GGA-PBEsol gives a (001) slab of Au3 Y1 (#59) (film 5.1 angstroms in thickness) a mean NN distance of 2.874 Å, a distance between the top and bottom atomic planes of the slab of 3.174 Å and a minimum interatomic distance of 2.858 Å.
GGA-PBEsol gives silicon-site lead (PbSi) (site 5 of 7) in Ge5 Si7 Sn4 (#156) (on 1 of 21 sublattice sites) a substitution energy E_sub of 0.44 eV.
rev-vdW-DF2 predicts that Sc3Ru3Ge2Si (P-62m) has an average DOS within approximately ±0.4 eV of the Fermi level of 0.330 states/eV per atom.
HSE gives a (110)-oriented film of Co1 Cu1 Pt2 (thickness of about 8 Å, with substitution of the outermost Co by Ir) a computed bandgap energy of 0.00 eV.
r²SCAN predicts that a neutral sulfur monovacancy (VS) (site 3 of 4) in Nb1 Pt2 S8 Sn1 (#12) (supercell size: 24 atoms) has an average DOS within approximately ±0.4 eV of the Fermi level of 0.308 states/eV per atom.
LDA gives a (110) slab of Np1 Se1 (#225) (film 6.0 angstroms in thickness) a net magnetization of 2.20 Bohr magnetons per atom.
HSE predicts that C1 Mo4 N7 Zr4 (#6) has an average DOS within approximately ±0.4 eV of the Fermi level of 0.301 states/eV per atom.
LDA predicts that Ba3ScTi2O9 (P-3m1) has a net magnetization of 0.00 Bohr magnetons per atom.
SevenNet-0 (machine-learned potential) predicts that Cr2 Hf1 Si4 Ti3 (#38) has a bulk modulus K of 166 GPa.
GGA-PBEsol gives a neutral indium monovacancy (VIn) (site 4 of 5) in As7 Ga1 In7 Sb1 (#8) (32 atoms per supercell, pure elements as reference) an E_f of 2.85 eV.
HSEsol predicts that a neutral rhodium monovacancy (VRh) in Ba3 O7 Rh2 (#139) (supercell size: 24 atoms) has a cell spin magnetic moment of 7.125 μB and a maximum atom-resolved spin moment of 1.331 μB.
GGA-PBEsol gives Co1 Hf2 Ir2 Ni1 Zr2 (#115) a V/N of 16.5 Å3/atom.
HSE gives phosphorus-site germanium (GeP) in Ag3 O4 P1 (#161) (on 1 of 8 sublattice sites) (remark: doubtful: the run may have ended in a false, metastable or unconverged electronic or spin state) a computed largest Eg near the Fermi energy of 1.781 eV and a computed HOMO-LUMO energy gap ΔEHL of 0.000 eV.
HSEsol predicts that a (112̄0) slab of O6 Pb3 Sn1 (#148) (film 11.9 angstroms in thickness) has a computed bandgap energy of 1.92 eV.
r2SCAN+rVV10 predicts that Ag1 Mn1 Se2 (#164) has an average DOS within approximately ±0.2 eV of the Fermi level of 0.353 states/eV per atom, an average vF of 4.082 10⁵ m/s, a spin polarization near the Fermi level of 99.24 % and a maximum atom-resolved spin moment of 4.147 μB.
HSE predicts that a (100)-oriented film of Co4 Mn1 Ni4 (thickness t ≈ 11 Å (ordered-cell indices), Pt substitution at the outermost Ni sites) has an average DOS within approximately ±0.2 eV of the Fermi level of 0.212 states/eV per atom, a spin polarization near the Fermi level of -3.80 % and a maximum atom-resolved spin moment of 3.990 μB.